Calculated properties

crystal  symmetry  case  method  remark  result
cubic diamond (carbon)  -  sulfur–nitrogen complex (SC–NC), charge 0, spin 1/2, about Cs symmetry, nucleus: C with 4 C at 1.53 to 1.58 Å, 2.95 Å from the atom with the most spin, mean of 2 alike  DD-PBE0 on HSE06 geometries  this charge is never the stable one  carbon-13 contact hyperfine coupling 51.0 MHz; anisotropic ¹³C HFC A_aniso (A∥ = A_iso + 2A_aniso) 0.86 MHz; Voronoi spin population of the atom 0.012 electrons
amorphous indium gallium oxide with an atomic In:Ga ratio of 3:1  -  metal atom (of those within 4 Å) whose 1s level changes most at interstitial H (charge +1)  LAK ΔSCF on r²SCAN geometries  not checked against measurements; a learned potential made the glass; some sites include a lasting rearrangement of the glass  1σ spread of the In 3d core-level binding-energy shift over 25 sites where that atom is In 0.31 eV
monoclinic HfO2  P21/c  Sc on Hf's site next to W on Hf's site, charge +2, spin 1/2, about C1 symmetry, nucleus: Hf with 7 O at 2.04 to 2.25 Å, 2.25 Å from the atom with the most spin  HSE06  the isotropic part lacks core polarization  A_iso(¹⁷⁷Hf) -13.2 MHz; ¹⁷⁷Hf anisotropic hyperfine parameter b (A∥ = a + 2b) -0.59 MHz
an extra Ni atom in hydrogenated amorphous carbon (a-C:H) with 36% H  -  charge 0, mean over cells  PBEsol on r²SCAN geometries  not checked against measurements; the glass is a bond-switching model; a lower path may be missing  diffusion barrier for 10 Å of travel starting at the global-minimum site 2.63 eV
reaction ScCl3* + Si* → ScCl2* + SiCl* on Sc/Si-terminated ScSi(010) (axes c < a < b)  -  -  harmonic transition-state theory on rev-vdW-DF2  this method missed its lab check on barriers; a bond is so stretched that an adsorbate may be little more than its pieces; close to its periodic image, so may depend on the cell's size  log10 of the reverse rate coefficient in s⁻¹ per surface site at 300 °C, for unit coverages of the reacting species 5.7
amorphous gallium zinc oxide with an atomic Ga:Zn ratio of 1:2  -  Ga atom (bonded to 4 O; 2.89 Å from the defect) at interstitial H (charge -1; as a hydroxyl; nearest metals Zn at 2.2 Å, Zn at 2.4 Å, Zn at 2.4 Å, Zn at 2.4 Å and Zn at 2.7 Å)  r2SCAN  such values missed their lab check; a learned potential made the glass; metals trap two of the electrons, and in HSE06 such forms are almost never as stable as charge +1; includes a lasting rearrangement of the glass  quadrupole interaction constant C_Q of the ⁷¹Ga nucleus 15.6 MHz; η (EFG) 0.65
fragmentation of adsorbed SiCl2N(CH3)2 into N(CH3)2 and SiCl2 adspecies on Si-terminated Mo5Si3(110)  -  -  rev-vdW-DF2  this method missed its lab check  Ea from the adsorbed reactant 0.60 eV
Eu-doped monoclinic ZrO2 (P21/c) with Eu on 12.5% of cation sites and charge-compensating vacancies on 3.12% of O sites  -  stress-free, one quasi-random Zr28Eu4O62 cell  r2SCAN  not checked against measurements; a more distorted form of the stress-free polar phase is lower  energy difference from the polar Pca2_1 phase, E − E(Pca2_1) -35.9 meV per formula unit
Mo3Al  Pm-3n, No. 223  vacancy-mediated ruthenium diffusion, on Mo's site, paired with a vacancy of Mo  RPBE on r²SCAN geometries  the same calculation in r2SCAN missed its lab check; an upper bound  activation energy of diffusion at a fixed vacancy concentration 2.81 eV
HCl-treated Si(111) (starting termination of one H per top Si, uptake of 5.2 HCl per nm²)  -  recoil ejection of SiHCl2 from the surface, kick along the outward normal to the group SiHCl2 as a whole, which has 1 Si-Si bond to the surface and whose Si lies 2.82 Å below the highest atom, 1.15 nm² cell at 0 K, one trajectory after a recoil of 4.954 eV  r²SCAN molecular dynamics  -  normal component of the SiHCl2 kinetic energy after 18.39 fs 4.19 eV; normal component of the SiHCl2 kinetic energy after 35.99 fs 3.20 eV; normal component of the SiHCl2 kinetic energy after 57.99 fs 2.18 eV; normal component of the SiHCl2 kinetic energy after 86.59 fs 1.23 eV; normal component of the SiHCl2 kinetic energy after 126.19 fs 0.41 eV; normal component of the SiHCl2 kinetic energy after 220.79 fs 0.09 eV
first activated complex formed as HF breaks the Si–N bond of SiF3–NHSiH3 (a cluster mimicking silicon nitride) in aqueous medium  -  6 further explicit waters, etchant at 1 mol/L, associative path; at this point: Si-F forms and H transfer  ωB97M-V/SMD//B3LYP-D4  -  Wiberg bond index of the Si–N bond to the leaving group 0.84; q_IAO(central Si) 2.06 e; partial charge on the leaving nitrogen from intrinsic atomic orbital analysis -1.22 e; Wiberg bond index of the forming Si–F bond 0.04
amorphous SiO2 with 4.1 F per nm²  -  etch step (*O)SiF3 + *Si-F → *O-*Si + SiF4(g), where the two that stay were already bonded before the step (SiF4 leaving, with a neighbour's F; once the site has reacted with 1 HF), at the Si that starts bonded to F at 1.56, F at 1.57, F at 1.57 and O at 1.61 Å, whose 1.61 Å bond breaks, 1.45 nm² cell  r²SCAN+rVV10  one patch of a glass that a learned potential made; one site of one small amorphous model; the surface is metastable, as it has a lower form  zero-point energy correction to ΔE_rxn, products separated -0.07 eV
amorphous mixed oxide of indium, gallium and zinc in the atomic proportions 2:3:1  -  O atom (bonded to 1 In and 2 Ga at 1.84 to 2.08 Å), defect-free, quenched sample 7  HSE06 on r²SCAN geometries  such values missed their lab check; a learned potential made the glass  C_Q(¹⁷O) 5.44 MHz
elementary step CH2C(O)O* + O* → CHC(O)O* + OH* on Rh(100)  -  -  harmonic transition-state theory on rev-vdW-DF2  this method missed its lab check on barriers  log10 of the forward rate constant in site⁻¹ s⁻¹ at 200 °C and unit coverages 0.2; log10 of the forward rate constant in site⁻¹ s⁻¹ at 300 °C and unit coverages 2.4; log10 of the forward rate constant in site⁻¹ s⁻¹ at 400 °C and unit coverages 3.9; log10 of the reverse rate coefficient in s⁻¹ per surface site at 300 °C, for unit coverages of the reacting species 3.2
aluminium arsenide (AlAs)  F-43m, No. 216  substitutional Fe on the Al site at the Al-core 30° Shockley partial, Burgers vector 1/6⟨112⟩, line along ⟨110⟩, glide plane (111), core structure: glide set, with its core atoms paired along the line, one defect per 16.1 Å of line  HSE06 on r²SCAN geometries  the same calculation in r2SCAN missed its lab check in Si  binding energy to the dislocation in charge state 0 (positive = attractive) 0.63 eV
rutile tin(IV) oxide  -  indium–indium complex (InSn–InSn), charge 0, spin 1, about Cs symmetry, nucleus: O with 2 Sn at 2.16 to 2.18 Å and 1 In at 2.30 Å, 3.33 Å from the atom with the most spin  r²SCAN on HSE06 geometries  in a test radical the isotropic part was over 25% off the all-electron value  ¹⁷O Fermi contact term -42.2 MHz; ¹⁷O anisotropic HFCC A_aniso (A∥ = A_iso + 2A_aniso) -53.8 MHz